PBEsol gives monoclinic Sc2Pd5PtSi (scandium palladium platinum silicide) (Cm) a formation energy of -0.9 eV per atom.

HSE06 gives Ga6Al2P5Sb3 (R3m) a formation energy of -0.3 eV per atom.

PET-MAD-S 1.6 (machine-learned potential) gives Au2ZnAt4 (I-42m) a formation energy of -0.2 eV per atom.

rVV10 gives monoclinic Ta2CrS6 (tantalum chromium sulfide) (C2/m) a formation energy of -1.0 eV per atom.